Crystal & System & Method & Remark & Result \\
\hline
a bilayer of α-In2Se3-type Al2Se3 (fourfold side down) in AbBcA CaAbC stacking & sites lettered from the bottom, anions in capitals & rev-vdW-DF2 & not checked against measurements; rough, as the gap is nearly or fully closed; sensitive to the choice of valence shells & energy relative to AbBcA BcCaB stacking 6.56 meV per unit cell; interlayer spacing between the facing atomic planes 3.286 Å \\
Cu_Si substitutional defect at the coincidence-site interface of tetragonal-phase MoSi$_2$(110) and N-terminated TiN(111) & on the most open Si position, 1 solute per 0.71 nm², 4:9 surface-cell ratio, 0.1° in-plane rotation, TiN under 0.9% and 0.6% strain & r²SCAN & not checked against measurements; an idealized interface, with no sites tried inside the TiN & segregation energy from a substitutional site in bulk MoSi2 (negative if bound) -0.30 eV \\
α-cristobalite SiO2(101) with 4.9 Si-H per nm² & surface O atom (bonded to Si, and to O of the adsorbate; 1.3 Å below the adsorbate-free surface's top heavy atom) beside adsorbed atomic O, coverage 0.61 per nm² & r2SCAN ΔSCF on r2SCAN+rVV10 geometries & its lab check passed, but had no case like this; at best metastable, as a reacted form is lower; a bond of the surface opens & initial-state part of the O 1s shift (relative to the substrate's own line) 1.52 eV \\
splitting of CH$_3$CNCH$_3$* into CH$_3$N* and CH$_3$C* on the NiAl(100) surface with aluminum as the outermost layer & - & harmonic transition-state theory on RPBE//rev-vdW-DF2 & - & log10 of the forward rate constant in s⁻¹ (200 °C) 5.6; log10 of the forward rate constant in s⁻¹ (300 °C) 7.1; log10 of the forward rate constant in s⁻¹ (400 °C) 8.2; log10 of the backward rate constant in s⁻¹ (300 °C, per site at unit coverages) 4.1 \\
(0001) surface of ruthenium with every fcc hollow occupied by one hydrogen atom & N atom (in C11H24N3Zr, which has no bond to the surface; bonded to 2 C and Zr; one of 2 alike) of reacted ZrCp(NMe2)3 (turned into C11H24N3Zr (with H from the slab, with no bond to the surface)), adsorbed at a surface density of 0.99 × 10¹⁴ per cm² & r2SCAN ΔSCF on r2SCAN+rVV10 geometries & not checked against measurements; other products may be lower; the hole is probably overscreened in this small cell; a charge-transfer final state, so the main line may lie higher & core-level N 1s binding-energy shift (relative to N bonded to 2 C and Zr in gaseous ZrCp(NMe2)3, a mean over 3 such atoms, after adding the adsorbate-free surface's work function) 1.47 eV; final-state (screening) part of the N 1s shift (relative to N bonded to 2 C and Zr in gaseous ZrCp(NMe2)3, a mean over 3 such atoms, after adding the adsorbate-free surface's work function) -1.23 eV \\
amorphous oxide of Ga and Zn in the atomic ratio 2:1 & O atom (bonded to 2 Ga and 1 Zn; 2.79 Å from the defect) at an O vacancy holding one H (charge +1; as H on metal; the missing O was bonded to 2 Ga and 1 Zn; nearest metals Ga at 1.9 Å, Zn at 2.0 Å, Ga at 2.5 Å, Ga at 2.5 Å and Zn at 3.5 Å) & HSE06 on r2SCAN geometries & such values missed their lab check; a learned potential made the glass; includes a lasting rearrangement of the glass & quadrupole coupling C_Q of ¹⁷O 6.19 MHz \\
amorphous oxide of In and Zn in the atomic ratio 1:3 & O atom (bonded to 1 In and 3 Zn; 2.99 Å from the defect) at an O vacancy holding one H (charge -1; as H on metal; the missing O was bonded to 1 In and 3 Zn; nearest metals In at 1.7 Å, Zn at 1.9 Å, Zn at 2.0 Å, Zn at 2.2 Å and Zn at 3.1 Å) & r²SCAN & not checked against measurements; a learned potential made the glass; it may ionize in a larger cell; metals trap two of the electrons, and in HSE06 such forms are almost never as stable as charge +1; without the cell's charged background, about 0.2 eV higher per unit of positive charge; with the core hole its sign may differ & initial-state O 1s binding-energy shift (relative to its element's mean in the defect-free film) 0.41 eV; initial-state O 1s binding-energy shift (relative to the same atom without the defect) -0.05 eV \\
amorphous oxide of In and Ga in the atomic ratio 1:1 & O atom (bonded to 3 Ga; 3.94 Å from the defect) at an O vacancy (charge +2; the missing O was bonded to 1 In and 2 Ga; nearest metals Ga at 2.1 Å, In at 2.3 Å, Ga at 2.4 Å, Ga at 3.0 Å and In at 3.5 Å) & r²SCAN & not checked against measurements; a learned potential made the glass; without the cell's charged background, about 0.2 eV higher per unit of positive charge; with the core hole its sign may differ & initial-state O 1s binding-energy shift (relative to its element's mean in the defect-free film) 0.41 eV; initial-state O 1s binding-energy shift (relative to the same atom without the defect) 0.07 eV \\